Simulation summary

We ran HSE06 hybrid DFT on Be on Al's site next to C on N's site in wurtzite AlN (space group P63mc) (charge +1, spin 1/2, about Cs symmetry, nucleus: Al with 3 N at 1.86 to 1.88 Å and 1 C at 1.94 Å, 1.94 Å from the atom with the most spin) (remark: this charge is never the stable one; the isotropic part lacks core polarization) and found that its isotropic hyperfine parameter a for ²⁷Al is -21.1 MHz and its ²⁷Al anisotropic hyperfine constant b (A∥ = a + 2b) is -0.45 MHz. We ran HSE06 hybrid DFT on the complex formed by a Zr substitutional on Al and a Cl substitutional on O in sapphire (Al$_{2}$O$_{3}$) (charge 0, spin 1, about C1 symmetry, nucleus: Al with 6 O at 1.85 to 2.01 Å, 3.47 Å from the atom with the most spin) (remark: the ground state is unsure; the isotropic part lacks core polarization) and found that its isotropic hyperfine parameter a for ²⁷Al is 11.5 MHz and its ²⁷Al anisotropic hyperfine constant b (A∥ = a + 2b) is 0.76 MHz.